Simulation summary

Calculations on an N dangling bond (backed by three Ga) with O in place of the N near the interface of Al2O3 on Al0.25Ga0.75N(0001) (d = 1.2 Å into Al0.25Ga0.75N, interface 2: N-polar Al0.25Ga0.75N(000-1)/Al2O3) with DFT-HSE06 (remark: one site in one model; shallow levels aren't counted) yield a stable charge across the gap of Al0.25Ga0.75N of 0.00 e.

With DFT-HSE06, we obtain for an N dangling bond (backed by two Al and one Ga) with O in place of the N near the interface of SiO2 on the polar faces of Al0.25Ga0.75N (d = 1.0 Å into Al0.25Ga0.75N, interface 2: N-polar Al0.25Ga0.75N(000-1)/SiO2) (remark: one site in one model; shallow levels aren't counted) a stable charge across the gap of Al0.25Ga0.75N of 0.00 e.